r2SCAN ΔSCF on r2SCAN+rVV10 geometries gives a surface Ga atom (bonded to 3 N, and to Cl of the adsorbate; level with the adsorbate-free surface's top heavy atom) beside reacted MoO2Cl2 (split into ClMoO2 (on Ga and N) and Cl (on Ga)) on bare GaN(10-10) surface (1.01 nm⁻² coverage) (remark: its lab check passed, but had no case like this; other products may be lower) a gallium 2p3/2 core-electron binding energy shift (ΔCEBE) from the same level in the substrate of 0.93 eV, a Ga 2p3/2 XPS shift due to initial-state effects, measured from the substrate's own peak of 0.77 eV and a core-hole screening contribution to the Ga 2p3/2 BE shift relative to the substrate signal of 0.16 eV.

HSE06 on r2SCAN geometries predicts that an O atom (neighbours Zn at 1.91 Å (which has 4 O), Zn at 1.94 Å (4 O), In at 2.01 Å (5 O); 3.25 Å from the defect) at an O vacancy (charge +2; the missing O was bonded to 1 In, 1 Ga and 1 Zn; nearest metals Zn at 2.2 Å, In at 2.2 Å, Ga at 2.3 Å, Zn at 3.3 Å and In at 3.4 Å) in amorphous In-Ga-Zn oxide (In:Ga:Zn = 4:2:3) (remark: such values missed their lab check; a learned potential made the glass) has an electric quadrupole coupling constant C_Q of the O-17 nucleus of -4.27 MHz and an EFG asymmetry parameter η of 0.79.

LAK + Landauer transport predicts that the fcc Cu(111) / CrB-type ZrAl(001) junction (listed from the bottom up, matched at 20:6 surface cells, strained by up to 1.1%, each crystal's close-packed rows turned from the last one's by 2°) (remark: the same calculation in r2SCAN missed its lab check on sharp joins of pure metals; an idealized interface) has a specific resistance of 2.29 fΩ m², an average electron reflection coefficient, incident from the bottom Cu of 77.4 %, a R̄ (incident from the upper ZrAl) of 38.4 % and a Landauer conductance per unit area of 0.2522 ×10¹⁵ S/m².

unimolecular rate theory on ωB97M(2)//PBE0-D3(BJ) gives gaseous C6H6 (10 Pa diluted in 100 Pa N2) (remark: the same calculation in ωB97M-V missed its lab check on main-group rates; faster routes may be missing) a log k upper limit (base 10, k in s⁻¹) for total one-step unimolecular decomposition at 100 °C of -48.8, a log k upper limit (base 10, k in s⁻¹) for total one-step unimolecular decomposition at 200 °C of -34.7, a log k upper limit (base 10, k in s⁻¹) for total one-step unimolecular decomposition at 300 °C of -25.6 and a log k upper limit (base 10, k in s⁻¹) for total one-step unimolecular decomposition at 400 °C of -19.1.

r2SCAN+rVV10 gives the reaction OH(surface) + 1/2 Br2(g) → Br(surface) + 1/2 O2(g) + 1/2 H2(g) on rearranged form of amorphous Al2O3 with OH, after replacing 5.4 OH per nm² by Br (1.11 nm² cell) (remark: not checked against measurements; a rebuilt layer, which a real surface needn't reach; one patch of a glass that a learned potential made) an integral reaction energy at this coverage, averaged from zero coverage of 2.02 eV.

r²SCAN gives In-substituted Al0.83Sc0.17N in the layered hexagonal phase, kept flat, with In at 8.33% cation-site occupancy (zero stress, one Al36Sc8In4N48 special quasirandom structure (SQS)) (remark: not checked against measurements) an a-axis length of 3.398 angstrom and a lattice constant c of 4.301 angstrom.

LAK ΔSCF on r2SCAN geometries gives a Zn atom (with a share of the trapped electrons; neighbours O at 1.96, 2.05 and 2.05 Å; nearest metal In at 2.70 Å; 3.64 Å from the defect) at interstitial H (charge -1; as a hydroxyl; nearest metals Zn at 2.5 Å, In at 2.9 Å, Ga at 3.3 Å, Ga at 3.4 Å and Zn at 3.6 Å) in low-density amorphous structure of InGaZnO4 at 4.75 grams per cubic centimetre (remark: not checked against measurements; a learned potential made the glass; it may ionize in a larger cell; metals trap two of the electrons, and in HSE06 such forms are almost never as stable as charge +1; without the cell's charged background, about 0.2 eV higher per unit of positive charge) a Zn 2p XPS binding energy shift vs. the mean over Zn atoms in the defect-free film of -0.28 eV.

scalar-relativistic CCSD(T) predicts that a neutral C atom interacting with a neutral Kr atom in vacuum (lowest-energy state found, zero impact parameter, as a function of c.m. collision energy) (remark: not checked against measurements) has a minimum internuclear distance at a collision energy of 1 eV of 1.893 angstrom, a minimum internuclear distance at a collision energy of 3 eV of 1.611 angstrom, a minimum internuclear distance at a collision energy of 10 eV of 1.326 angstrom, a minimum internuclear distance at a collision energy of 30 eV of 1.087 angstrom, a minimum internuclear distance at a collision energy of 100 eV of 0.830 angstrom and a minimum internuclear distance at a collision energy of 300 eV of 0.592 angstrom.

ωB97M-V//ωB97X-D3(BJ) predicts that the gas-phase dissociation SnH2(NH2)2⁺ → SnH2(NH2) + NH2⁺ (remark: not checked against measurements) has an energy change on dissociation at 0 K of 5.71 eV.

r2SCAN-D4//ωB97X-D3(BJ) predicts that gaseous OsOF4 (name: tetrafluorooxoosmium) (remark: not checked against measurements) has a vertical ionization energy of 10.69 eV, an AIE of 10.46 eV, a vertical electron affinity EA_v of 2.14 eV, an EA_adiab of 3.01 eV and a vertical detachment energy of the anion of 3.49 eV.

r2SCAN + T-matrix and Boltzmann transport predicts that a S_O center in bixbyite In2O3 (1 × 10²⁰ neutral defects per cubic centimeter) (remark: this method missed its lab check) has an average phonon-defect scattering rate at 0.5 THz of 0.020 ns⁻¹, an average phonon-defect scattering rate at 1 THz of 0.33 ns⁻¹, an average phonon-defect scattering rate at 1.5 THz of 2.0 ns⁻¹, an average phonon-defect scattering rate at 2 THz of 11 ns⁻¹, an average phonon-defect scattering rate at 3 THz of 51 ns⁻¹ and an average phonon-defect scattering rate at 4 THz of 54 ns⁻¹.

ωB97M-V/SMD//B3LYP-D4 with no outer waters gives the uncharged aqueous species [TiOCl2(H2O)3] (singlet with a distorted octahedral ligand arrangement) (remark: a structure keeps a stray imaginary mode) an E_HOMO of -10.181 eV, a LUMO energy level (E_LUMO, potentially a diffuse state) of 0.078 eV, a solvation energy from a continuum solvent model of -198.2 kJ mol⁻¹ and a total dipole moment of 17.08 D.